First-principles data

formula  symmetry  case  theory  remark  result
clean wz-ZnO(10-10) surface  -  ordered monolayer of the phosphonic acid C6H6F9O3P (R-PO(OH)2 → RPO3H* + H*, R = 1H,1H,2H,2H-perfluorohexyl, H* on a surface anion), 2.98 × 10¹⁴ molecules/cm², 1 per cell  rev-vdW-DF2  this kind of calculation missed its lab check; such changes were mostly too negative  work function shift ΔΦ on coating (vacuum-level step, excluding band bending) 0.88 eV
diamond cubic Si  -  pair made of substitutional Au and interstitial Mn, charge 0, spin 2, about Cs symmetry, nucleus: Mn with 9 Si at 2.50 to 2.77 Å and 1 Au at 2.54 Å, part of the defect and with the most spin  DD-PBE0 on HSE06 geometries  not checked against measurements; sensitive to the k-mesh  C_Q(⁵⁵Mn) -34.8 MHz
Ag adatom at a close-packed Ni(100) step  -  -  transition-state theory on RPBE  the same calculation in r2SCAN+rVV10 missed its lab check on barriers  hopping rate per path for step descent at 25 °C 15000 s⁻¹; hopping rate per path for step descent at 100 °C 640000 s⁻¹; hopping rate per path for step descent at 250 °C 4.7e+07 s⁻¹; hopping rate per path for step descent at 400 °C 5.1e+08 s⁻¹
β-Si3N4(0001) with 6.0 NH2/nm² and 6.0 NH/nm²  -  band of the antisymmetric N-H stretch of NH2 bonded to Si (one mode per cell) at the reacting site after the step N-H* + Hf(NMe2)4 → N-Hf(NMe2)3* + HNMe2, supercell cross-section 1.5 nm²  rev-vdW-DF2  not checked against measurements; the product may have lower forms  absolute IR intensity A per cell (E-field perpendicular to the surface) 0.4 km/mol
gas-phase formation of Co(C2H5)(CO)3 and Al(CH2CHCH2)(C2H5)2 from Co(CH2CHCH2)(CO)3 and Al(C2H5)3 via ligand exchange  -  -  transition-state theory with Eckart tunneling on ωB97M-V//ωB97X-D3(BJ)  not checked against measurements; a lower saddle may exist  log10 of the per-collision reaction probability at 100 °C in the high-pressure limit -14.8; log10 of the per-collision reaction probability at 200 °C in the high-pressure limit -13.1; log10 of the per-collision reaction probability at 300 °C in the high-pressure limit -12.1; log10 of the per-collision reaction probability at 400 °C in the high-pressure limit -11.3
TaB2  P6/mmm, hexagonal  migration of the Cl interstitial  RPBE on rescaled r2SCAN geometries  not checked against measurements; the real crystal is probably full of vacancies, unlike this ideal one; the small cell strains the interstitial, raising its energy; the small cell strains the saddle, raising its energy  migration barrier for 3D diffusion without ZPE correction 1.00 eV; ZPE-corrected 3D migration barrier (ZPE from r2SCAN) 0.98 eV
Ge-for-Ga substitution at the (21-30) 180° domain wall of wurtzite-structure GaN  -  IDB* structure, kink-kink separation 2.5 cells, kink-mediated wall motion using the existing kinks, defect charge state q = +1, areal density 1/(87 Å²) on the wall  LDA on r2SCAN+rVV10 geometries  not checked against measurements; uncorrected for its images' field, which can attract the wall  E_bind (defect–wall, positive when attractive) 0.102 eV; abs(E_domain 1 − E_domain 2) of the defect 0.000 eV
ZrSiO4  I41/amd  F on O's site next to P on Si's site, charge +1, spin 1/2, about Cs symmetry, nucleus: O with 1 Si at 1.65 Å and 2 Zr at 2.18 to 2.25 Å, 2.57 Å from the atom with the most spin  r2SCAN on HSE06 geometries  this charge is never the stable one; in a test radical the isotropic part was over 25% off the all-electron value  a_iso(¹⁷O) -38.7 MHz; A_dip(¹⁷O) (A∥ = A_iso + 2A_dip) -10.1 MHz
(01-12) surface of α-AlF3 at its hexacoordinate site  -  reaction Al* + 3 F* + 2 SiCl4(g) → Al vacancy + AlFCl2(g) + 2 SiFCl3(g) at a top Al atom (originally bonded to 6 F), 1.92 nm^2 surface supercell  ωB97M-V//r2SCAN+rVV10  r2SCAN+rVV10 missed its lab check on which materials etch  energy change of the overall reaction per etched atom 4.91 eV
monoclinic Ga2O3  -  Ga-site Mo, charge state +2, total spin 1/2, Ga site with CN = 6 (avg. Ga–O 2.00 Å), point group ≈ Cs  PBEsol on HSE06 geometries  -  total net spin on gallium atoms 0.06 electrons; total net spin on molybdenum atoms 0.76 electrons; total net spin on oxygen atoms 0.18 electrons
reaction Ni(EtCp)2* → Ni(EtCp)* + (EtCp)* on Al/Ni-terminated NiAl(110) precovered with 2.4 (EtCp) per nm²  -  cell cross-section 1.64 nm^2  rev-vdW-DF2  this method missed its lab check on clean surfaces' barriers; the layer rearranges into a higher form than its reference, and a lower one may exist; the search may have missed a lower arrangement of the layer; DFT didn't follow the whole path; the saddle is mainly another motion than the bond's breaking; the clean surface's value is doubtful  change in transition-state energy from the clean surface, with both energies relative to the gas 1.74 eV
an extra H atom in amorphous Ta75Si25  -  mean over cells, most stable site half filled in equilibrium with ideal H2 gas  PBEsol on rescaled r2SCAN geometries  the same calculation in r2SCAN missed its lab check on diffusion barriers; a learned potential made the glass  log₁₀(p/bar) of the gas at 25 °C -12.7; log₁₀(p/bar) of the gas at 100 °C -8.8; log₁₀(p/bar) of the gas at 400 °C -1.7
nitrided SiO2/Si(001)  -  O atom (bonded to 2 Si at 1.64 to 1.65 Å with an angle of 127°; 2.8 Å from the defect's centre; 1.9 Å into the amorphous SiO2 from the interface) at a Si dangling bond (backed by three Si) with added OH (charge 0; 0.1 Å into the Si from the interface) in a stack  HSE06 ΔSCF  atoms' shifts narrowly missed their lab check; one small model of the interface  O 1s core-level shift (CLS) referenced to the same atom in the defect-free cell 0.32 eV
TiN(111) capped by a complete NH layer occupying the next N layer's sites  -  reaction N-TiCl3* + NH3 + NH3 → N-TiCl2(NH2)* + NH3·HCl (co-reactant's ligand exchange; following N-H* + TiCl4 → N-TiCl3* + HCl; the grafted Ti is bonded to one N and two NH of the surface), periodic surface cell, 0.93 nm²  RPBE//r2SCAN+rVV10  r2SCAN+rVV10 missed its lab check on barriers; a higher saddle may lie on the way; the saddle covers only a later part of the step; the saddle covers only part of the step; the saddle may be that of another motion  activation barrier relative to the adsorbed state 0.51 eV; ΔE_TS with reactants at infinite separation as reference 0.01 eV; reverse activation barrier with an intermediate as starting state 0.39 eV
cubic Sc2O3  -  interstitial Ar, in the energetically most favorable arrangement on its migration route  DFT-PBEsol  not checked against measurements  minimum principal component of the elastic dipole tensor for q = 0 (positive = expansive) 10.1 eV; second-largest principal component of the elastic dipole tensor for charge state 0 (positive if the defect expands the lattice) 27.2 eV; elastic dipole tensor, max. principal value (q = 0, > 0 for expansion) 27.2 eV
zincblende GaP  F-43m, cubic  pair made of a Ga-site vacancy and interstitial H, charge 0, spin 1, about C3v symmetry, nucleus: Ga with 4 P at 2.36 Å, 4.6 Å from the atom with the most spin, mean of 3 alike  PBEsol on HSE06 geometries  the isotropic part lacks core polarization  isotropic hf interaction constant a of ⁶⁹Ga -4.76 MHz; dipolar hyperfine coupling T(⁶⁹Ga) (A∥ = A_iso + 2T) -0.12 MHz
polar Pca2₁ phase of Hf0.5Zr0.5O2 with 3.12 cat.% Sr and compensating vacancies on 1.56% of O sites  -  (111) layer under equibiaxial strain of +3%, one Zr16Hf15SrO63 special quasi-random cell, domain-wall-free switching through Pbcm with oxygen displaced across the cation layers  r2SCAN+rVV10  not checked against measurements  switching barrier E_b 161.3 meV per formula unit; end-point energy difference of the switching path (final minus initial) at fixed dopant arrangement -1.3 meV per formula unit; half of the polarisation reversal 2P_s along the c-axis 73.1 μC/cm2; spontaneous polarisation normal to the film surface, P_s,⊥ 41.0 μC/cm2
α-quartz SiO2(0001) with 9.7 geminal SiOH/nm²  -  band of the Si-O stretch of OH bonded to Si (mixed with the bend of OH bonded to Si; motion of the slab's own bonds; the lower in wavenumber of 2 such; one mode per cell) at the reacting site after the step O-H* + HfCl4 → O-HfCl3* + HCl, supercell cross-section 1.4 nm²  DFT-PBEsol  such values missed their lab check in r2SCAN+rVV10; the product may have lower forms; less sure, as it couples to atoms that were held  harmonic vibrational wavenumber ν̃ 891 1/cm
amorphous InGaZnO_x (In/Ga/Zn molar ratio 1/4/1)  -  Ga atom (bonded to 6 O; 3.30 Å from the defect) at interstitial H (charge -1; as H on metal; nearest metals Ga at 1.6 Å, Ga at 1.6 Å, Ga at 2.5 Å, Ga at 3.1 Å and Ga at 3.3 Å)  DFT-r2SCAN  such values missed their lab check; a learned potential made the glass; usually not the lowest form at this charge; includes a lasting rearrangement of the glass  ⁷¹Ga quadrupolar coupling constant C_Q -12.3 MHz; EFG asymmetry parameter η 0.86
HfSi2  Cmcm, orthorhombic  -  PBEsol on rescaled r2SCAN geometries  not checked against measurements  area-normalized bulk ballistic conductance G_bal/A along [100] at 300 K 0.375 ×10¹⁵ S/m²
Cl on O's site in amorphous In-Ga oxide (In:Ga = 3:1)  -  charge +1, as a chloride ion, with Cl bonded to In at 2.52 Å, In at 2.55 Å, In at 2.78 Å  DFT-r2SCAN  a learned potential made the glass  ω_max of the defect (harmonic, host fixed) 266 1/cm; q_Bader of that Cl -0.66 e
amorphous In-Ga-Zn oxide (In:Ga:Zn = 1:1:4)  -  Zn atom (bonded to 4 O at 1.90 to 2.05 Å), defect-free, quenched sample 6  r2SCAN with semicore states  such values missed their lab check; a learned potential made the glass  ⁶⁷Zn C_Q -25.5 MHz
rock-salt PbSe  Fm-3m  Li on Pb's site  DD-RSH-CAM  -  nearest-neighbour Li–Se distance, charge state -1 2.93 angstrom; Li displacement from the ideal lattice site, charge state -1 0.05 angstrom
monoclinic ZrO2  P21/c  Ga on Zr's site next to a vacancy of O, charge 0, spin 1/2, on the O site with 3 Zr at a mean 2.09 Å, about C1 symmetry  DD-PBE0 on HSE06 geometries  this charge is never the stable one  total net spin on gallium atoms 0.11 electrons; total net spin on oxygen atoms 0.34 electrons; total net spin on zirconium atoms 0.55 electrons